Simulation summary

We ran DFT (r2SCAN) on LaCu2Al4Si (space group Pmm2) and found that its phonon-limited resistivity at 300 K along the best direction in r2SCAN, with any correction for spin-orbit coupling is 9.67 μΩ cm.
When Ca2YO3 (space group Immm) is calculated with DFT (r2SCAN), the phonon-limited resistivity at 300 K along the best direction in r2SCAN, with any correction for spin-orbit coupling is 19.64 μΩ cm.
When SrCu2Si2 (space group I4/mmm) is calculated with DFT (r2SCAN), the phonon-limited resistivity at 300 K along the best direction in r2SCAN, with any correction for spin-orbit coupling is 7.76 μΩ cm.
We ran DFT (r2SCAN) on NiZn4 (space group I4/m) and found that its phonon-limited resistivity at 300 K along the best direction in r2SCAN, with any correction for spin-orbit coupling is 7.53 μΩ cm.
When Zr5Ge3 (space group P63/mcm) is calculated with DFT (r2SCAN), the phonon-limited resistivity at 300 K along the best direction in r2SCAN, with any correction for spin-orbit coupling is 26.53 μΩ cm.
We ran DFT (r2SCAN) on Sc6CN2 (space group C2/m) and found that its phonon-limited resistivity at 300 K along the best direction in r2SCAN, with any correction for spin-orbit coupling is 20.03 μΩ cm.
When Pd3Se8 (space group R-3) is calculated with DFT (r2SCAN), the phonon-limited resistivity at 300 K along the best direction in r2SCAN, with any correction for spin-orbit coupling is 94.67 μΩ cm.
When MgTi4N5 (space group Immm) is calculated with DFT (r2SCAN), the phonon-limited resistivity at 300 K along the best direction in r2SCAN, with any correction for spin-orbit coupling is 27.77 μΩ cm.
We ran DFT (r2SCAN) on In2Ti5N3 (space group R-3m) and found that its phonon-limited resistivity at 300 K along the best direction in r2SCAN, with any correction for spin-orbit coupling is 54.18 μΩ cm.
We ran DFT (r2SCAN) on NbNi4P2 (space group P42/mnm) and found that its phonon-limited resistivity at 300 K along the best direction in r2SCAN, with any correction for spin-orbit coupling is 51.14 μΩ cm.
When inverse perovskite Sc3InN is calculated with DFT (r2SCAN), the phonon-limited resistivity at 300 K along the best direction in r2SCAN, with any correction for spin-orbit coupling is 21.44 μΩ cm.
We ran DFT (r2SCAN) on SrPdIn2 (space group Cmcm) and found that its phonon-limited resistivity at 300 K along the best direction in r2SCAN, with any correction for spin-orbit coupling is 16.36 μΩ cm.
We ran DFT (r2SCAN) on Pd3Ag4 (space group R-3m) (spin-orbit: if heavy) and found that its phonon-limited resistivity at 300 K along the best direction in r2SCAN, with any correction for spin-orbit coupling is 3.02 μΩ cm, its ratio of the highest to the lowest resistivity by direction in r2SCAN, with any correction for spin-orbit coupling is 1.04, its phonon-limited resistivity at 77 K by Ziman's formula in r2SCAN, with any correction for spin-orbit coupling is 0.54 μΩ cm, its rise of the phonon-limited resistivity with temperature at 300 K in r2SCAN, with any correction for spin-orbit coupling is 0.353 % per K, its Drude lifetime of the electrons at 300 K in r2SCAN, with any correction for spin-orbit coupling is 40.5 fs and its plasma energy in r2SCAN is 6.25 eV.
We ran DFT (r2SCAN) on Y3CuAl3Si2 (space group P-62m) and found that its phonon-limited resistivity at 300 K along the best direction in r2SCAN, with any correction for spin-orbit coupling is 31.46 μΩ cm.
When Pd2Ag (space group Immm) (spin-orbit: if heavy) is calculated with DFT (r2SCAN), the phonon-limited resistivity at 300 K along the best direction in r2SCAN, with any correction for spin-orbit coupling is 5.29 μΩ cm, the ratio of the highest to the lowest resistivity by direction in r2SCAN, with any correction for spin-orbit coupling is 1.28, the phonon-limited resistivity at 77 K by Ziman's formula in r2SCAN, with any correction for spin-orbit coupling is 1.03 μΩ cm, the rise of the phonon-limited resistivity with temperature at 300 K in r2SCAN, with any correction for spin-orbit coupling is 0.353 % per K, the Drude lifetime of the electrons at 300 K in r2SCAN, with any correction for spin-orbit coupling is 27.1 fs and the plasma energy in r2SCAN is 5.58 eV.
We ran DFT (r2SCAN) on Sc2BC2 (space group I4/mmm) (spin-orbit: if heavy) and found that its phonon-limited resistivity at 300 K along the best direction in r2SCAN, with any correction for spin-orbit coupling is 12.26 μΩ cm, its ratio of the highest to the lowest resistivity by direction in r2SCAN, with any correction for spin-orbit coupling is 2.47, its phonon-limited resistivity at 77 K by Ziman's formula in r2SCAN, with any correction for spin-orbit coupling is 0.92 μΩ cm, its rise of the phonon-limited resistivity with temperature at 300 K in r2SCAN, with any correction for spin-orbit coupling is 0.493 % per K, its Drude lifetime of the electrons at 300 K is 16.1 fs and its plasma energy in r2SCAN is 3.86 eV.